We ran DFT (PBEsol) on substitutional vanadium on the Ti site (13-fold site) in tetragonal Ti<sub>4</sub>Rh<sub>3</sub>Co in P4/mmm (1/16 substitution) (remark: doubtful) and found that its net spin magnetisation per cell is 4.83 Bohr magnetons. We ran DFT (r2SCAN) on substitutional Fe on the Ge site (Fe<sub>Ge</sub>) in tetragonal ScGeNbO<sub>6</sub> in P4<sub>2</sub>nm (dopant: Fe, 25%) and found that its net spin magnetisation per cell is 4 Bohr magnetons and its highest spin moment of any atom is 3.265 Bohr magnetons. When Ag substituting for Mg in KMg4Sb3 in P4/mmm (1 in 16) is calculated with HLE17 (remark: doubtful), the net spin magnetisation per cell is 0.241 Bohr magnetons and the highest spin moment of any atom is 0.055 Bohr magnetons. When substitutional Mo on the Ti site (Mo<sub>Ti</sub>) in tetragonal Mg<sub>2</sub>TiO<sub>4</sub> (1/4 substitution) is calculated with DFT (PBEsol), the net spin magnetisation per cell is 1.999 Bohr magnetons and the highest spin moment of any atom is 1.434 Bohr magnetons. We ran DFT (r2SCAN) on neutral antisite Sr on the Tl sublattice (Sr<sub>Tl</sub>) (site 2 of 2) in rhombohedral ordered Ba<sub>0.5</sub>Sr<sub>0.5</sub>TlI<sub>3</sub> in R3 (30 atoms per supercell) and found that its net spin magnetisation per cell is 1 Bohr magnetons and its highest spin moment of any atom is 0.346 Bohr magnetons. We ran DFT (r2SCAN) on substitutional C on the N site (C<sub>N</sub>) (3-fold site) in orthorhombic KH<sub>8</sub>N<sub>3</sub> in C222<sub>1</sub> (1/18 substitution) and found that its net spin magnetisation per cell is 1 Bohr magnetons. When neutral antisite Ni on the Li sublattice (Ni<sub>Li</sub>) in rhombohedral LiNiF<sub>3</sub> in R-3 (40 atoms per supercell) is calculated with BEEF-vdW (remark: doubtful: the moment doesn't fit the electron count, so bands are partly filled on this k-mesh), the net spin magnetisation per cell is 1.548 Bohr magnetons and the highest spin moment of any atom is 1.618 Bohr magnetons. When substitutional Ru on the Mo site (Ru<sub>Mo</sub>) in 2H-MoSe<sub>2</sub> (1/8 substitution) is calculated with SCAN+rVV10, the net spin magnetisation per cell is 2.001 Bohr magnetons and the highest spin moment of any atom is 0.681 Bohr magnetons. When Sn substituting for Ru in RuI3 in P-31m (1 in 6) is calculated with HISS, the net spin magnetisation per cell is 4 Bohr magnetons and the highest spin moment of any atom is 1.673 Bohr magnetons. When a neutral Mg vacancy (V<sub>Mg</sub>) in tetragonal ordered Cs<sub>0.5</sub>Rb<sub>0.5</sub>MgSb in P4mm (24 atoms per supercell) is calculated with DFT (LDA) (remark: doubtful: the moment doesn't fit the electron count, so bands are partly filled on this k-mesh), the net spin magnetisation per cell is 0.503 Bohr magnetons and the highest spin moment of any atom is 0.046 Bohr magnetons. When substitutional Nb on the Cu site (Nb<sub>Cu</sub>) in 3R delafossite YCuO<sub>2</sub> (dopant: Nb, 14.3%) is calculated with MS1, the net spin magnetisation per cell is 1.999 Bohr magnetons. We ran mBJ on substitutional Re on the Si site (Re<sub>Si</sub>) in cubic perovskite SrSiO<sub>3</sub> (1/8 substitution) and found that its net spin magnetisation per cell is 3 Bohr magnetons and its highest spin moment of any atom is 2.403 Bohr magnetons. When substitutional Sn on the P site (Sn<sub>P</sub>) in CrVO4-type AlPO<sub>4</sub> (1/8 substitution) is calculated with optB88-vdW, the net spin magnetisation per cell is 1 Bohr magnetons and the highest spin moment of any atom is 0.297 Bohr magnetons. When Sb substituting for Si (site 1 of 3) in Zr2Co12Si7 in P-6 (1 in 14) is calculated with BEEF-vdW, the net spin magnetisation per cell is 1.037 Bohr magnetons and the highest spin moment of any atom is 0.108 Bohr magnetons. When substitutional Ge on the Al site (Ge<sub>Al</sub>) (6-fold site) in sillimanite (Al<sub>2</sub>SiO<sub>5</sub>) (1/8 substitution) is calculated with DFT (PBEsol) (remark: doubtful), the net spin magnetisation per cell is 0.500 Bohr magnetons and the highest spin moment of any atom is 0.140 Bohr magnetons. We ran r²SCAN+D3(BJ)-ATM on substitutional C on the O site (C<sub>O</sub>) (site 1 of 2) in orthorhombic perovskite ScAlO<sub>3</sub> (dopant: C, 8.33%) and found that its net spin magnetisation per cell is 2 Bohr magnetons and its highest spin moment of any atom is 1.060 Bohr magnetons.